Calculated properties

Compound; Space group; Case; Functional; Result; lab value
TiSnS3Se; Pm; sheet, 2 layers; rVV10; cleavage energy Ecl 0.39 J m-2; -
triclinic Al4Ga3InSb4As4; P1; -; HSE06; cell volume per atom 26.6 A^3/atom; -
monoclinic Re2Mo2S5Te3; Pm; point defect As_S (site 4 of 5), 1 in 10; r²SCAN+rVV10; density of states within about 0.4 eV of the Fermi energy 0.378 states/eV per atom; -
RbIO2F2; Pca21; (100) surface, 12.7 Å film; PBEsol; IP 6.18 eV; -
trigonal Ga2B4As3Sb3; P3m1; point defect Si_B (site 3 of 4), 1 in 12; SCAN; "calculated width of the largest electronic gap close to EF 0.283 eV; calculated HOMO-LUMO gap 0.000 eV"; -
Ti2ZrNi4Si4; Immm; -; PET-OMat-S (machine-learned potential); cell volume per atom 13.4 A^3/atom; -
wadsleyite (Mg2SiO4); Imma; -; DD-r²SCANH; "calculated width of the largest electronic gap close to EF 8.812 eV; calculated HOMO-LUMO gap 8.812 eV"; Mg2SiO4 (forsterite, olivine, Pnma): band gap = 8.8 eV (approximate)
orthorhombic HgGeSe (110); Pmn21; 9.9 Å film; HSE12; calculated smallest direct gap 1.306 eV; -